With r2SCAN+rVV10, we obtain for TiBaTe3 (P63/mmc, hexagonal) an interband contribution to ε_2 at 3 eV of 8.7 and an interband contribution to ε_2 at 5 eV of 8.1.
With r2SCAN, we obtain for AlRu5Ti4 (P4/mmm, tetragonal) an interband contribution to ε_2 at 3 eV of 28 and an interband contribution to ε_2 at 5 eV of 13.
Calculations on Pt3Ag3Te8 (R-3m, rhombohedral) with r2SCAN+rVV10 yield an interband contribution to ε_2 at 3 eV of 9.3 and an interband contribution to ε_2 at 5 eV of 9.2.
With r2SCAN, we obtain for TaV2Mo2 (R-3m) an interband contribution to ε_2 at 0.5 eV of 96, an interband contribution to ε_2 at 0.75 eV of 83, an interband contribution to ε_2 at 1 eV of 63, an interband contribution to ε_2 at 1.25 eV of 40, an interband contribution to ε_2 at 1.5 eV of 34 and an interband contribution to ε_2 at 2 eV of 29.
Calculations on Zn2Mg7Ba3 (R-3m, rhombohedral) with r2SCAN yield an interband contribution to ε_2 at 0.5 eV of 97, an interband contribution to ε_2 at 0.75 eV of 52, an interband contribution to ε_2 at 1 eV of 36, an interband contribution to ε_2 at 1.25 eV of 24, an interband contribution to ε_2 at 1.5 eV of 19 and an interband contribution to ε_2 at 2 eV of 13.
Calculations on MoSc3 (Pnma, orthorhombic) with r2SCAN yield an interband contribution to ε_2 at 3 eV of 15 and an interband contribution to ε_2 at 5 eV of 5.9.
With r2SCAN, we obtain for NiGe2 (Fm-3m) an interband contribution to ε_2 at 3 eV of 14 and an interband contribution to ε_2 at 5 eV of 15.
With r2SCAN, we obtain for In2PtLa5 (Pbam, orthorhombic) an interband contribution to ε_2 at 3 eV of 6.7 and an interband contribution to ε_2 at 5 eV of 6.7.
With r2SCAN, we obtain for ZnAu6Cu (P4/mmm, tetragonal) an interband contribution to ε_2 at 3 eV of 9.9 and an interband contribution to ε_2 at 5 eV of 4.7.
With r2SCAN, we obtain for SrRh5As2 (Immm) an interband contribution to ε_2 at 0.5 eV of 53, an interband contribution to ε_2 at 0.75 eV of 51, an interband contribution to ε_2 at 1 eV of 46, an interband contribution to ε_2 at 1.25 eV of 32, an interband contribution to ε_2 at 1.5 eV of 30 and an interband contribution to ε_2 at 2 eV of 21.
With r2SCAN+rVV10, we obtain for Hg2LiI (Cmcm, orthorhombic) an interband contribution to ε_2 at 0.5 eV of 3.0, an interband contribution to ε_2 at 0.75 eV of 4.6, an interband contribution to ε_2 at 1 eV of 5.6, an interband contribution to ε_2 at 1.25 eV of 5.0, an interband contribution to ε_2 at 1.5 eV of 16 and an interband contribution to ε_2 at 2 eV of 14.
With r2SCAN, we obtain for Sc16O15 (R-3m) an interband contribution to ε_2 at 0.5 eV of 138, an interband contribution to ε_2 at 0.75 eV of 50, an interband contribution to ε_2 at 1 eV of 25, an interband contribution to ε_2 at 1.25 eV of 13, an interband contribution to ε_2 at 1.5 eV of 6.7 and an interband contribution to ε_2 at 2 eV of 3.0.